{"compound": "gaseous AlCl3⁻", "system": "doublet, anion of: aluminium trichloride", "method": "ωB97X-D3(BJ)", "harm. freq. (mode 1/6, ascending) [cm⁻¹]": 126, "harm. freq. (mode 2/6, ascending) [cm⁻¹]": 126, "harm. freq. (mode 3/6, ascending) [cm⁻¹]": 192, "harm. freq. (mode 4/6, ascending) [cm⁻¹]": 386, "harm. freq. (mode 5/6, ascending) [cm⁻¹]": 455, "harm. freq. (mode 6/6, ascending) [cm⁻¹]": 456}
{"compound": "α-cristobalite SiO2(101) with 4.9 F per nm²", "system": "recoil ejection of F from the surface, kick along the outward normal to the F atom, which has 1 F-Si bond to the surface and is outermost, 1.63 nm² cell at 0 K", "method": "PBEsol on r2SCAN geometries", "remark": "not checked against measurements", "unrelaxed removal energy of neutral F (all atoms fixed) [eV]": 7.38}
{"compound": "vacancy-compensated antipolar Pbca-HfO₂ (6.25 cation% La, 3.12 cation% Ce, 1.56% of O sites vacant)", "system": "fully relaxed, single Hf₂₉La₂CeO₆₃ SQS", "method": "r2SCAN+rVV10", "ECN of O": 3.3, "average bond distance of O to its bonded neighbors [Å]": 2.141}
{"compound": "chlorine-passivated Si(100)-2×1 surface with one chlorine atom on each dimer atom", "system": "etch step (*O)(*Si)(*SiCl)SiCl + Cl2(g) → (*Si)(*SiCl)SiCl2 + *OCl (Cl2 breaking the Si-O back bond; O inserted in one of its back bonds), periodic slab with a lateral area of 1.18 nm²", "method": "r2SCAN+rVV10", "remark": "not checked against measurements", "ΔE (separated reactants → product) [eV]": 1.93}